Crystal & Case & Theory & Remark & Result \\
\hline
Ir(111) on InTaO4(010) (wolframite structure) & - & r2SCAN+rVV10 & this method failed a lab check: a work of adhesion's change between two substrates & interface separation energy 1.50 J/m2; work of adhesion (lesser of the work of separation and twice the metal surface energy) 1.50 J/m2; contact angle (CA) 119 degrees \\
TiS2–1L SnS interface & - & r2SCAN+rVV10 with HSE06 band edges & this method failed a lab check: a barrier's change between two contacts, against spectra & n-type Schottky barrier height 1.908 eV; p-type Schottky barrier height 0.23 eV \\
antifluorite Be2C(111)/cubic InP(111)B interface & - & r2SCAN+rVV10 & - & work of separation per unit area 0.84 J/m2; shortest nearest-neighbor distance across the interface 1.92 Å; interfacial dipole -1.72 eV \\
hexagonal MgTe(11-20) contacted by fcc Rh(110) & - & r2SCAN+rVV10 with HSE06 band edges & this method failed a lab check: a barrier's change between two metals on one substrate & n-type Schottky barrier height 1.33 eV; p-type Schottky barrier height 1.79 eV \\
As-doped CoSi2/Si(001) interface, 7-fold model (As on Si site) & 1.69×10¹⁴ cm⁻² & HSE06 hybrid DFT & an idealized interface; the same calculation in r2SCAN failed its lab check & dopant-induced shift of the electron Schottky barrier -0.48 eV \\
body-centered tetragonal In(101)/rhombohedral CaSnF6(01-12) interface & - & r2SCAN+rVV10 & - & shortest nearest-neighbor distance across the interface 2.53 Å; interfacial dipole 0.74 eV \\
chalcopyrite CuAlTe2(103)/tetragonal CuInSe2(103), coincidence cell 2 & - & r2SCAN+rVV10 with HSE06 band edges & not checked against measurements & valence band step from CuInSe2 to CuAlTe2 0.30 eV; conduction band step from CuInSe2 to CuAlTe2 1.66 eV \\
WTe2 on PtSeTe & - & r2SCAN+rVV10 & - & interlayer binding energy 15.73 meV Å⁻²; interfacial distance 3.869 Å; interfacial dipole -0.09 eV \\
trigonal HfS2(0001) contacted by L12 VRh3(111) & - & r2SCAN+rVV10 with HSE06 band edges & this method failed a lab check: a barrier's change between two metals on one substrate & n-type Schottky barrier height 0.27 eV; p-type Schottky barrier height 1.57 eV \\
Cd(0001)–ZrO2(110) (polar orthorhombic hafnia type) interface & - & r2SCAN+rVV10 with HSE06 band edges & - & n-type Schottky barrier height 1.96 eV \\
YSn3 on SiGe(110) & - & r2SCAN with HSE06 band edges & this method failed its lab check & n-type Schottky barrier height 0.77 eV; p-type Schottky barrier height 0.26 eV \\
Au(001)–BaO-terminated cubic perovskite-structured BaZrO3(001) interface & - & r2SCAN+rVV10 & - & film–substrate separation 2.67 Å \\